Computed values

We ran PBEsol+U on Cd2HgZnSTe3 [Amm2] and found that its enthalpy of mixing ΔH_mix from the Amm2 end members Cd3ZnSTe3 and Hg3ZnSTe3 is -6.269 meV/atom.